{"compound": "reaction MnI(CO)4(g) + e⁻ → Mn(CO)4⁻(g) + I(g)", "method": "B2GP-PLYP-D3(BJ)//ωB97X-D3(BJ)", "remark": "not checked against measurements; the double hybrid and the other functionals disagree", "thermochemical threshold at 0 K [eV]": -0.52}
{"compound": "zinc-blende InP", "space_group": "F-43m", "system": "interstitial Fe", "method": "r2SCAN+rVV10 with HSE06 band edges", "remark": "a lower state may be missing; a further charge may be stable", "highest stable defect charge state [e]": 2, "lowest stable defect charge state [e]": 0.00}
{"compound": "single gas-phase pair of neutral Li and Cd atoms", "system": "lowest electronic state found, spin-unrestricted", "method": "scalar-relativistic r2SCAN", "2M_S at R = 2.4 Å": 1, "2M_S at R = 2.6 Å": 1}
{"compound": "added Bi atom in a-SiO2", "system": "charge +1, Fermi level at mid-gap, mean over cells' lowest sites", "method": "DFT-r2SCAN", "remark": "not checked against measurements; a learned potential made the glass", "solution energy relative to bulk Bi [eV]": 2.60, "dissolution energy with respect to a free Bi atom [eV]": 0.32}
{"compound": "zinc-blende GeSi", "space_group": "F-43m", "system": "Ga on Ge's site, in the growth that favours it most, with chemical potentials relative to the elements of 0 eV for Ga and 0 eV for Ge", "method": "r2SCAN with HSE06 band edges + a hydrogenic model with r2SCAN's band mass", "remark": "not checked against measurements", "formation energy at the VBM for charge state 0 [eV]": 0.72}
{"compound": "WCl6/NiSi(010), clean surface, Pnma setting (b shortest)", "system": "coverage 0.89 per nm², reacted: split into WCl4 (on Ni and Si) and 2 × Cl (on Si), 2 W-Cl bonds opened", "method": "vdW-DF2", "remark": "not checked against measurements; the thin slab distorts; the surface is metastable, as it has a lower form; other products may be lower", "reactive adsorption energy relative to the gas-phase molecule (negative = exothermic) [eV]": -3.06}
{"compound": "α-cristobalite SiO2(101) surface with 4.9 single silanol groups per nm²", "system": "B atom (in BClH2N; bonded to N and Cl, and to O of the surface) of the adsorbed product of the step O-BCl2* + NH3 → O-BCl(NH2)* + HCl (earlier: BCl3 binds at O-H and loses Cl as HCl), coverage 0.61 per nm²", "method": "PBEsol ΔSCF on r2SCAN+rVV10 geometries", "remark": "not checked against measurements; the product may have lower forms", "B 1s chemical shift referenced to the boron atom bonded to 3 Cl in the free BCl3 molecule [eV]": -1.54}
{"compound": "SiI2 adsorbed on Si-terminated TaSi2(10-12)", "method": "r2SCAN+rVV10//rev-vdW-DF2", "remark": "the same calculation in rev-vdW-DF2 missed its lab check on binding energies; some starts fell apart, so it may be short-lived", "harmonic ΔG_ads at 200 °C, 10 Pa [eV]": -1.19, "harmonic ΔG_ads at 300 °C, 10 Pa [eV]": -0.93, "harmonic ΔG_ads at 400 °C, 10 Pa [eV]": -0.66}
{"compound": "gas-phase reaction Y(nPr)3 → Y(nPr)2 + nPr", "method": "PBE0-D3(BJ)", "Y-C bond length to the leaving ligand in the reactant [angstrom]": 2.350, "total Wiberg-Mayer bond order to the leaving ligand": 0.71, "relaxed force constant of the dissociating bond [N/m]": 145, "total Bader charge of the departing ligand in the reactant complex [e]": -0.65, "ΔE_elec for dissociation into unrelaxed fragments [kJ/mol]": 316}
{"compound": "reaction of HF with In(OH)2(H2O)–PH2 (model compound for InP) that cleaves the In–P linkage in aqueous solution", "system": "3 further explicit waters, etchant at 1 mol/L, a path on which the metal first binds the new group", "method": "ωB97M-V/SMD//B3LYP-D4", "remark": "this method missed its lab check; includes the metal's uptake of water; the metal may hold too few waters", "relative electronic energy of the pre-reactive complex (separated reactants set to zero) [kJ/mol]": -100.5, "electronic energy of the first transition state relative to the separated reactants (H transfer) [kJ/mol]": -0.3, "electronic energy of the first intermediate relative to the separated reactants (with the bond whole and no new group other than water on the metal) [kJ/mol]": -51.7, "E_el(INT2) − E_el(separated reactants) with the bond intact and a new non-H2O ligand on the metal [kJ/mol]": -61.5, "electronic energy of the indium–phosphorus bond cleavage transition state (TS3) referenced to the infinitely separated reactants [kJ/mol]": -53.1, "electronic energy of the product complex relative to the isolated reactants [kJ/mol]": -55.0}
{"compound": "bulk HfF4 crystal", "space_group": "C2/c", "system": "etch reaction HfF4(s) + 3 Hhfac(g) → HfF(hfac)3(g) + 3 HF(g)", "method": "ωB97M-V//r2SCAN+rVV10", "remark": "only r2SCAN+rVV10 has a lab check's verdict", "energy change of the overall reaction per etched atom [eV]": 2.01}
{"compound": "beta-Si3N4", "system": "(C_Si + O_N) complex, charge 0, spin 1/2, on the N site with 3 Si at a mean 1.73 Å, about Cs symmetry, nucleus: Si with 4 N at 1.72 to 1.77 Å, 2.79 Å from the atom with the most spin, mean of 2 alike", "method": "DD-PBE0 on HSE06 geometries", "remark": "the isotropic part lacks core polarization", "²⁹Si Fermi contact term [MHz]": -3.80, "²⁹Si dipolar hyperfine coupling T (A∥ = a_iso + 2T) [MHz]": -1.25}
{"compound": "HfSiO4", "space_group": "I41/amd", "system": "interstitial H, charge -1, C2h symmetry, local vibrational mode: the 2nd highest of 2, a bend or wag of H across its bonds to Si and Si", "method": "PBEsol at r2SCAN's lattice", "harmonic vibrational wavenumber [cm⁻¹]": 1365}
{"compound": "a-SiC:H with 42 at.% H (modeled as Si40C44H60)", "system": "one HF molecule, at one cell's bottleneck, in a ring of 12 Si and 12 C atoms, centred 1.52 Å from the nearest atom of the undisturbed glass, closest contact H to H 1.15 Å, at the transition state", "method": "r2SCAN+rVV10", "remark": "the glass is a bond-switching model", "atoms-in-molecules (AIM) net molecular charge [e]": -0.12, "molecular bond length [angstrom]": 0.977, "maximum atomic displacement of the glass [angstrom]": 0.62, "E_strain (glass) [eV]": 0.59}
{"compound": "amorphous In2O3", "system": "In atom (bonded to 6 O at 2.07 to 2.30 Å), defect-free, quenched sample 3", "method": "DFT-r2SCAN", "remark": "such values missed their lab check, which had only other elements; a learned potential made the glass", "nuclear quadrupole interaction constant C_Q(¹¹⁵In) [MHz]": -131, "EFG asymmetry parameter η": 0.60}
{"compound": "Cu(111) (clean surface)", "system": "reaction CF3COOH → O2CCF3* + H*, 0.88 nm² cell", "method": "rev-vdW-DF2//r2SCAN+rVV10", "remark": "not checked against measurements", "energy change of reaction from isolated reactants to adsorbed products [eV]": -0.82}
{"compound": "Ir(111) surface with a 1/4 ML (2×2) oxygen overlayer in fcc hollow sites", "system": "Br atom (bonded to Br) of intact adsorbed Br2, coverage 0.98 per nm²", "method": "RPBE ΔSCF on r2SCAN+rVV10 geometries", "remark": "at best metastable, as a reacted form is lower", "binding energy E_b of the bromine 3d5/2 level with respect to the Fermi energy after calibration to one experimental line [eV]": 66.96}
{"compound": "α-Al2O3", "space_group": "R-3c", "system": "Ru on Al's site, charge -1, no free-carrier scattering, averaged over directions", "method": "r2SCAN + T-matrix and Boltzmann transport", "remark": "this method missed its lab check on dopants that give free carriers; the defect's scattering is probably a little low", "phonon thermal conductivity at 300 K and a defect density of 1 × 10¹⁷ cm⁻³ [W/m-K]": 39.5, "phonon heat conductivity for 1 × 10¹⁸ defects per cubic centimetre at 300 K [W/m-K]": 39.3, "κ_ph (T = 300 K, n_def = 1 × 10¹⁹ cm⁻³) [W/m-K]": 37.8, "k_ph (300 K, defect conc. 1e20 cm⁻³) [W/m-K]": 29.5, "lattice part of the thermal conductivity at 300 K with 1 × 10²¹ defects per cm³ [W/m-K]": 14.9}
{"compound": "the gas-phase dissociative ionization e⁻ + TaCl5(OH2) → TaCl5⁺ + H2O + 2 e⁻", "method": "PBE0-D3(BJ)//ωB97X-D3(BJ)", "remark": "not checked against measurements", "thermochemical threshold at 0 K [eV]": 10.80}
{"compound": "gas-phase dissociative electron attachment e⁻ + InMe2(hfac) → InMe(hfac) + CH3⁻", "system": "hfac: hexafluoroacetylacetonato", "method": "PBE0-D3(BJ)//ωB97X-D3(BJ)", "remark": "not checked against measurements", "thermochemical threshold at 0 K [eV]": 2.80}
{"compound": "gas-phase electron-impact dissociative ionization e + BCl(NH3) → B(NH3)⁺ + Cl + 2e", "method": "B2GP-PLYP-D3(BJ)//ωB97X-D3(BJ)", "remark": "not checked against measurements", "thermochemical threshold at 0 K [eV]": 10.75}
{"compound": "aqueous-phase rupture of the Ta–O linkage in TaO(OH)2-OTaO(OH)2, a cluster mimicking Ta2O5, by a pair of HF molecules", "system": "3 further explicit waters, etchant at 1 mol/L, its parts already together, a path on which the metal first binds the new group", "method": "r2SCAN-D4/SMD//B3LYP-D4", "remark": "this method missed its lab check; the change with temperature is unreliable; the metal has fewer neighbors than in many solids, so may react far more easily than its film; the metal may hold too few waters; ωB97M-V's barriers on metals are below measured ones; forms with a further bridge, which can be much lower, were left out", "base-10 logarithm of the per-bond Eyring rate in s⁻¹ at 80 °C and a pre-associated etchant concentration of 1 mol L⁻¹": 2.6}
{"compound": "reaction TiCpCl* → Ti(Cp)* + Cl* on Si-terminated C54-TiSi2(111)", "method": "harmonic transition-state theory on rev-vdW-DF2", "remark": "this method missed its lab check on barriers", "log10(k_1/s⁻¹), forward step, T = 200 °C": 10.0, "log10(k_1/s⁻¹), forward step, T = 300 °C": 10.5, "log10(k_1/s⁻¹), forward step, T = 400 °C": 10.8, "log10 of the reverse reaction rate per site in s⁻¹ at unit coverages and 300 °C": 9.1}
{"compound": "adsorbate-free Ru(0001) surface", "system": "ordered monolayer of the alkyne C20H38 (R-C≡CH → RCC* + ½ H2, R = octadecyl), 5.29 molecules per nm², 1 per cell", "method": "r2SCAN+rVV10 on rev-vdW-DF2 geometries", "remark": "this kind of calculation missed its lab check; such changes were mostly too negative", "coating-induced work function change [eV]": -1.51}
{"compound": "(111)-oriented CoSi2 with a bare surface ending in the atomic planes Si, Co, Si", "system": "surface Co atom (bonded to 7 Si, and to S of the adsorbate; 0.7 Å below the adsorbate-free surface's top heavy atom) beside reacted SOCl2 (split into OS (on Co and Si) and 2 × Cl (on Co and Si)), coverage 0.91 per nm²", "method": "PBEsol ΔSCF on r2SCAN+rVV10 geometries", "remark": "its lab check passed, but had no case like this; other products may be lower", "cobalt 2p3/2 core-electron binding energy shift (ΔCEBE) from the same level in the substrate [eV]": 0.00}
{"compound": "reaction ZrI3(g) + e⁻ → ZrI2⁻(g) + I(g)", "method": "PBE0-D3(BJ)//ωB97X-D3(BJ)", "remark": "not checked against measurements; includes a large, rough spin-orbit shift; a ground state's spin is unsure", "thermochemical threshold at 0 K [eV]": 2.23}
{"compound": "amorphous mixed oxide of indium, gallium and zinc in the atomic proportions 1:4:1", "system": "Ga atom (neighbours O at 1.89, 1.90 and 1.90 Å; H at 1.88 Å; nearest metal Zn at 3.00 Å; 1.66 Å from the defect) with the most spin in its sphere at an O vacancy holding one H (charge 0; as H on metal; the missing O was bonded to 2 Ga and 1 Zn; nearest metals Ga at 1.7 Å, Ga at 2.0 Å, Zn at 2.2 Å, Ga at 3.3 Å and Ga at 3.3 Å)", "method": "HSE06 on r2SCAN geometries", "remark": "not checked against measurements; a learned potential made the glass; it may ionize in a larger cell; this method's Ga and In couplings were 30 to 70% too small in two measured radicals; the isotropic part lacks core polarization; this form is never the stable one in HSE06", "A_iso(⁶⁹Ga) [MHz]": 2620, "⁶⁹Ga hyperfine tensor eigenvalue closest to zero [MHz]": 2570, "principal ⁶⁹Ga hyperfine coupling constant of intermediate magnitude [MHz]": 2576, "gallium-69 principal hyperfine parameter A of largest magnitude [MHz]": 2715}
{"compound": "amorphous MoO3 surface bearing 4.1 OH groups per square nanometer, a model of the native oxide on Mo metal", "system": "reaction [C2H5O]* + Hf(NMe2)4 → NMe2* + [C2H5O]Hf(NMe2)3 (Hf(NMe2)4 = tetrakis(dimethylamido)hafnium) at a full inhibitor layer of ethanol (bound by EtOH + OH* → C2H5O* + H2O; 3.4 per nm²), 1.46 nm² cell, gas at 10 Pa", "method": "transition-state theory on HSE06-D3(BJ)//r2SCAN+rVV10", "remark": "not checked against measurements; one patch of a glass that a learned potential made; with estimated vibrations", "Arrhenius activation energy for desorption of the gaseous product at 250 °C [eV]": 1.38, "log10 of the desorption rate constant of the gaseous product in s⁻¹ at 250 °C": 6.2}
{"compound": "added Ir atom in a-TaN", "system": "relaxed from the largest voids, mean over sites", "method": "DFT-r2SCAN", "remark": "not checked against measurements; a learned potential made the glass; the glass settled further at some sites", "solution energy relative to bulk Ir [eV]": 0.64}
{"compound": "adsorbed SiH2F2 on silicon-terminated MoSi2(10-11) (hexagonal polymorph)", "method": "r2SCAN+rVV10//rev-vdW-DF2", "remark": "the same calculation in rev-vdW-DF2 missed its lab check", "adsorption energy ΔE_ads (exothermic negative) [eV]": -0.26, "formation energy relative to HF(g), SiH4(g) and H2(g) [eV]": -2.87}
{"compound": "C2H6 adsorbed on Pt(111)", "method": "detailed balance with unit sticking on r2SCAN+rVV10//rev-vdW-DF2", "remark": "the same calculation in rev-vdW-DF2 missed its lab check on binding energies", "log10(k_d/s⁻¹) for desorption at 200 °C": 10.2, "log10(k_d/s⁻¹) for desorption at 300 °C": 10.8, "log10(k_d/s⁻¹) for desorption at 400 °C": 11.2}
{"compound": "clean (2×1)-reconstructed Si0.25Ge0.75(001) under −3.0% epitaxial strain, matched to Si", "system": "reaction PH3(g) → PH2* + H* (dissociative adsorption) at the two atoms of one dimer (bare Si and bare Si), 2.36 nm² cell", "method": "r2SCAN+rVV10", "remark": "one random arrangement of the alloy", "d(P–Si) at the TS (bond formed) [angstrom]": 2.28, "d(H–Si) at the TS (bond formed) [angstrom]": 2.03, "d(P–H) at the TS (bond cleaved) [angstrom]": 1.59, "lower-bound estimate of the transition structure's imaginary frequency [cm⁻¹]": 913}